{"compound": "Hf4TiSe10", "system": "sheet, +1% in-plane biaxial strain", "method": "DFT-r2SCAN", "strain energy Es [meV atom⁻¹]": 2.059, "avg. in-plane σ2D (tension > 0) [N/m]": 0.876}
{"compound": "monoclinic Ca4GeN4", "space_group": "P2_1/c", "system": "(010)-plane biaxial strain: +1.5%", "method": "DFT-r2SCAN", "strain energy Es [meV atom⁻¹]": 4.210, "⟨σ∥⟩ (tension positive) [GPa]": 2.844}
{"compound": "GeSiO4", "space_group": "P63", "system": "-1.5% biaxial strain in the (0001) plane, other dimensions held", "method": "rigid-ion Morse (force field)", "remark": "doubtful", "strain energy Es [meV atom⁻¹]": 4.787, "⟨σ∥⟩ (tension positive) [GPa]": -1.795}
{"compound": "monoclinic ScAlN2", "space_group": "C2/m", "system": "-3% [001] uniaxial strain, lateral dimensions fixed", "method": "PET-OMat-S (machine-learned potential)", "strain energy Es [meV atom⁻¹]": 12.08, "uniaxial stress σ (positive in tension) [GPa]": -13.14}
{"compound": "hexagonal GdAuIn", "space_group": "P-62m", "system": "shear strain of +1.5% between the [11-20] and [0001] directions", "method": "CHGNet 0.3.0 (machine-learned potential)", "strain energy Es [meV atom⁻¹]": 0.239, "stress in shear [GPa]": 0.218}
{"compound": "tetragonal BTO", "space_group": "P4mm", "system": "+2.4% (100) biaxial strain, out-of-plane dimension fixed", "method": "r2SCAN+D3(BJ)", "strain energy Es [meV atom⁻¹]": 13.07, "⟨σ∥⟩ (tension positive) [GPa]": 6.328}
{"compound": "SmSbTe", "space_group": "P4/nmm", "system": "+2% biaxial strain in the (110) plane", "method": "MACE-MPA-0 (machine-learned potential)", "strain energy Es [meV atom⁻¹]": 9.517, "⟨σ∥⟩ (tension positive) [GPa]": 2.477}
{"compound": "Au4In3Sn", "space_group": "Pmm2", "system": "-1.2% uniaxial strain along [001]", "method": "r2SCAN+rVV10", "remark": "doubtful", "strain energy Es [meV atom⁻¹]": 0.684}
{"compound": "rutile stannic oxide", "space_group": "P4_2/mnm", "system": "(001)-plane biaxial strain: -2%", "method": "DFT-PBE", "strain energy Es [meV atom⁻¹]": 9.101, "⟨σ∥⟩ (tension positive) [GPa]": -5.636}
{"compound": "YLuCl6", "system": "sheet, +0.75% biaxial strain in its plane", "method": "DFT-r2SCAN", "strain energy Es [meV atom⁻¹]": 0.495, "avg. in-plane σ2D (tension > 0) [N/m]": 0.207}
{"compound": "trigonal GaAl2As3", "space_group": "P3m1", "system": "+1.5% (0001) biaxial strain, out-of-plane dimension fixed", "method": "DFT-PBEsol", "strain energy Es [meV atom⁻¹]": 5.486, "⟨σ∥⟩ (tension positive) [GPa]": 2.489}
{"compound": "L10 NiFe", "system": "+1% [100] uniaxial strain, lateral dimensions fixed", "method": "MACE-MPA-0 (machine-learned potential)", "strain energy Es [meV atom⁻¹]": 1.080, "uniaxial stress σ (positive in tension) [GPa]": 2.996}
{"compound": "alpha-sodium metaaluminate", "system": "uniaxial strain ε = -0.5% along [1-100]", "method": "PBE+D3", "strain energy Es [meV atom⁻¹]": 0.228, "uniaxial stress σ (positive in tension) [GPa]": -1.547}
{"compound": "Zr2MnCoSe2", "space_group": "R3m", "system": "-3% biaxial strain in the (0001) plane", "method": "DFT-PBE", "strain energy Es [meV atom⁻¹]": 21.01, "⟨σ∥⟩ (tension positive) [GPa]": -6.639}
{"compound": "Mo2SeTe3", "system": "sheet, uniaxially strained by +1% along a shortest lattice vector, transverse dimensions unchanged", "method": "PET-OMAD-S (machine-learned potential)", "strain energy Es [meV atom⁻¹]": 1.095, "uniaxial stress (tension positive) [N/m]": 0.993}
{"compound": "Hf2Te3S3", "system": "sheet, +3% in-plane biaxial strain", "method": "DFT-r2SCAN", "strain energy Es [meV atom⁻¹]": 8.599, "avg. in-plane σ2D (tension > 0) [N/m]": 1.639}
{"compound": "perovskite barium zirconium sulfide", "space_group": "Pnma", "system": "(100)-plane biaxial strain: +3%", "method": "DFT-PBEsol", "strain energy Es [meV atom⁻¹]": 11.21, "⟨σ∥⟩ (tension positive) [GPa]": 2.503}
{"compound": "SrSbSe2F", "space_group": "P4/nmm", "system": "-2.4% biaxial strain in the (001) plane", "method": "r2SCAN+D3(BJ)", "strain energy Es [meV atom⁻¹]": 11.09, "⟨σ∥⟩ (tension positive) [GPa]": -3.242}
{"compound": "C16 Zr2Ni", "space_group": "I4/mcm", "system": "+0.8% biaxial strain in the (001) plane", "method": "MACE-MPA-0 (machine-learned potential)", "strain energy Es [meV atom⁻¹]": 1.385, "⟨σ∥⟩ (tension positive) [GPa]": 1.481}
{"compound": "Hf3TiS8", "space_group": "P2/m", "system": "+1.5% biaxial strain in the (001) plane", "method": "PET-OMAD-S+D3(BJ) (machine-learned potential)", "strain energy Es [meV atom⁻¹]": 4.229, "⟨σ∥⟩ (tension positive) [GPa]": 2.291}
{"compound": "wurtzite GaSb", "space_group": "P63mc", "system": "-1.5% uniaxial strain along [0001], other dimensions held", "method": "DFT-PBE", "strain energy Es [meV atom⁻¹]": 2.316, "uniaxial stress σ (positive in tension) [GPa]": -1.517}
{"compound": "cubic Mg4SnSiO8", "space_group": "F-43m", "system": "(001)-plane biaxial strain: -0.8%", "method": "rigid-ion Morse (force field)", "strain energy Es [meV atom⁻¹]": 0.787, "⟨σ∥⟩ (tension positive) [GPa]": -1.500}
{"compound": "indium monosulfide", "system": "sheet, +0.8% in-plane biaxial strain", "method": "PET-OMat-S (machine-learned potential)", "strain energy Es [meV atom⁻¹]": 0.975, "avg. in-plane σ2D (tension > 0) [N/m]": 0.579}
{"compound": "infinite-layer CaCoO2", "space_group": "P4/mmm", "system": "uniaxial strain ε = +1% along [100]", "method": "rigid-ion Morse (force field)", "strain energy Es [meV atom⁻¹]": 0.683, "uniaxial stress σ (positive in tension) [GPa]": 1.768}